{"formula": "4H-SiC", "case": "Al substitutional on Si next to a Cl substitutional on C, 4H polytype, charge +1, spin 1/2, on the hexagonal site of C and the hexagonal site of Si, about Cs symmetry, nucleus: Al with 3 C at 1.91 Å and 1 Cl at 2.30 Å, part of the defect, 3.88 Å from the atom with the most spin", "xc": "DFT-HSE06", "remark": "the isotropic part lacks core polarization", "smallest-magnitude principal value of the ²⁷Al hyperfine tensor [MHz]": 0.60, "intermediate-magnitude principal value of the ²⁷Al hyperfine tensor [MHz]": 0.63, "largest-magnitude principal component of A(²⁷Al) [MHz]": 0.94}
{"formula": "the reaction Ni(iPr-dad)* → Ni(CH3CH(CH3)NCHCHNC(CH3)CH3)* + H* on Ni/Si-terminated NiSi(010) (axes b < a < c)", "case": "iPr-dad: 1,4-diisopropyl-1,4-diazabutadiene", "xc": "harmonic transition-state theory on r2SCAN+rVV10//rev-vdW-DF2", "remark": "the same calculation in rev-vdW-DF2 missed its lab check on barriers", "log10 of the reverse rate constant in s⁻¹ at 300 °C, per site at unit coverages": 4.4}
{"formula": "rock-salt ZrN", "case": "Fe substitutional on Zr", "xc": "DFT-r2SCAN", "remark": "not checked against measurements", "isotropic elastic dipole (positive for lattice expansion) [eV]": -5.4}
{"formula": "bare wurtzite ZnO(10-10)", "case": "ordered monolayer of the amine C10H6F17N (R-NH2 → RNH2*, R = 1H,1H,2H,2H-perfluorodecyl), 2.98 molecules per nm², 1 per cell", "xc": "rev-vdW-DF2", "remark": "this kind of calculation missed its lab check; such changes were mostly too negative", "ΔWF upon coating (vacuum-level offset, band bending not included) [eV]": -0.80}
{"formula": "amorphous mixed oxide of indium, gallium and zinc in the atomic proportions 2:1:2", "case": "Zn atom (bonded to 5 O; 3.01 Å from the defect) at an O vacancy with one H 2.9 Å away (charge -1; as H on metal; the missing O was bonded to 2 Ga and 1 Zn; the metals nearest to the vacant site are In at 2.1 Å, In at 2.1 Å, Zn at 2.2 Å, Zn at 3.3 Å and Ga at 3.4 Å)", "xc": "LAK on r2SCAN geometries", "remark": "such values missed their lab check; a learned potential made the glass; it may ionize in a larger cell; metals trap two of the electrons, and in HSE06 such forms are almost never as stable as charge +1; includes a lasting rearrangement of the glass", "⁶⁷Zn quadrupole coupling constant (C_Q) [MHz]": -25.1}
{"formula": "free-standing 6-cation-layer (01-11) slab of hexagonal P-3m1 La2O3", "case": "2×1 slab with HF adsorbed on both sides, 3 per 55 Å² on each, indexed to a 3.9 × 3.9 × 6.1 Å cell", "xc": "LDA on r2SCAN+rVV10 geometries", "remark": "not checked against measurements", "surface formation energy (mean of both faces, relative to the crystal and free HF at 0 K) [J/m2]": -1.04, "energy relative to bulk hexagonal (P-3m1) phase and free HF at 0 K [meV per cation]": -295.2, "E_ads per HF on the clean slab (negative if exothermic) [eV]": -2.154}
{"formula": "BN", "sg": "F-43m", "case": "interstitial As atom, lowest-energy structure on the migration pathway", "xc": "DFT-HSE06", "remark": "a rival form or path lies close; not checked against measurements", "ΔV_rel (q = -1, EF = EV) [Å³]": 24.0, "relaxation volume in charge state -1 with the Fermi level at the conduction band minimum [Å³]": 23.4}
{"formula": "alpha-cristobalite SiO2 (101) surface carrying 4.9 × 10¹⁴ single silanols/cm²", "case": "band of the Si-O stretch of OH bonded to Si (mixed with the bend of OH bonded to Si; motion of the slab's own bonds; one mode per cell) at the reacting site before the step Hf-O-H* + Ti(OMe)4 → Hf-O-Ti(OMe)3* + MeOH (earlier: HfCl4 binds at O-H and loses Cl as HCl, then H2O replaces the grafted group's Cl with OH, releasing HCl (three times)), in-plane cell area of 1.6 nm²", "xc": "DFT-PBEsol", "remark": "such values missed their lab check in r2SCAN+rVV10", "ν̃_harm [cm^-1]": 940}